DFT results

Compound; Space group; Case; Method; Remark; Result
NiPd3Au4; I4/mmm, No. 139; -; r2SCAN+SOC; -; "anisotropy constant K 0.0007 MJ/m³; E_MCA 0.0006 meV per magnetic atom"
Hf6Co5Ni; Immm, No. 71; -; r2SCAN+SOC; -; "anisotropy constant K 0.37 MJ/m³; E_MCA 0.088 meV per magnetic atom; anisotropy field Ba 3.7 T; κ (magnetic hardness) 2.73; theoretical maximum energy product 12 kJ/m³"
NaAuThSe3; Cmcm; 197Au Mössbauer spectrum; r2SCAN+rVV10; -; "Au quadrupole splitting -1.05 mm/s; principal component of the electric field gradient at the gold site -9.31 ×10²¹ V/m²; η of the EFG at Au 0.63"
SnGe7Te8; R3m, No. 160; Ga substitutional on Ge (Ga_Ge), Wyckoff 9b, (x, y, z) = (0.17, 0.83, 0.33); HSE06; -; "(0/-) acceptor level above the valence band 0.00 eV; (0/-) acceptor level below the conduction band 0.56 eV"
Hf4AuC2Bi; P-6m2, No. 187; 197Au Mössbauer parameters; r2SCAN; -; "Au quadrupole splitting -4.89 mm/s; principal component of the electric field gradient at the gold site -46.1 ×10²¹ V/m²; η of the EFG at Au 0.00"
Mn6AlGe; P4/mmm, No. 123; -; r2SCAN; -; transport spin polarization -53 %
Bi2Te2S (0001) [R-3m]/GdVO4 (100) [I41/amd] stack; -; -; r2SCAN+rVV10 with HSE06 band edges; "4f levels left out; this method missed its lab check"; conduction band step from GdVO4 to Bi2Te2S -1.18 eV
Na3Ca2TaO6; Fddd, No. 70; holes; HSE06+SOC; -; peak thermoelectric power factor per relaxation time at 900 K 19 ×10¹⁰ W/(m K² s)
KCdSb; P4/nmm; Mn on Cd's site, in the growth that favours it most; r2SCAN+rVV10 with HSE06 band edges; -; "defect formation energy at the valence band maximum (q = +1) 0.63 eV; defect formation energy at the valence band maximum (q = 0) 0.16 eV"
LaTa3O9; Pnma, No. 62; Cl substitutional on O (Cl_O), 4c site (0.44, 0.25, 0.52), most favorable growth conditions for this defect; r2SCAN with HSE06 band edges; further charges may be stable; defect formation energy at mid-gap 0.88 eV
BaMg4Ge3; P4/mmm, No. 123; n-type carriers; r2SCAN+SOC; The undoped crystal's own electrons and holes change the coefficient by 10 μV/K or more up to 10²⁰ per cm³ at 300 K, up to 10²⁰ at 600 K and up to 10²⁰ at 900 K, and the second set's often at heavier doping and lower temperature too. Those values, of which some even have their sign reversed, hang on the overlap, and on giving electrons and holes the same relaxation time. r2SCAN can close a real gap. HSE06 gives these bands no gap; S (900 K, doping 1e+20 cm⁻³) 8 μV/K
Y2Cr2Ni15; R-3m, No. 166; -; r2SCAN; -; "saturation magnetisation μ_0M_s 0.30 T; spin polarization at the Fermi level -59 %"